Computed values

Compound; Symmetry; System; Functional; Remark; Highest zone-center phonon [cm-1]
BaCoHO2; P4/mmm; -; MACE-MPA-0 (machine-learned potential); without LO-TO splitting; 756
Al2In5N3P4; R3m; -; PET-OMAD-S (machine-learned potential); without LO-TO splitting; 534
GaGeS3; P-31m; -; PET-OMAD-S+D3(BJ) (machine-learned potential); without LO-TO splitting; 403
Li2Lu2Pd2SnSi; R3m; -; PET-OMat-S (machine-learned potential); without LO-TO splitting; 387
C3N2NbSi4; R-3m; -; SevenNet-0 (machine-learned potential); without LO-TO splitting; 965
C6H12N2S4; P-1; under 2 GPa pressure; MACE-MPA-0+D3(BJ) (machine-learned potential); "doubtful: it relaxed to a cell whose proportions differ from the given one's by over 8%; without LO-TO splitting"; 3196
C16H22Br6F2Sb2Sn; P-1; -; rVV10; without LO-TO splitting; 3127
RuCoPt2Al6; P3m1; -; SevenNet-0 (machine-learned potential); without LO-TO splitting; 340
NiS2Ti6; P-62m; -; PET-OMat-S (machine-learned potential); without LO-TO splitting; 332
α-ThSi2-type LaSi2; -; -; PET-OMat-S (machine-learned potential); without LO-TO splitting; 394
Zn3Bi2; P-3m1; -; PBEsol; without LO-TO splitting; 152
Fe6SiZn; P-6m2; -; PET-OMat-S (machine-learned potential); without LO-TO splitting; 326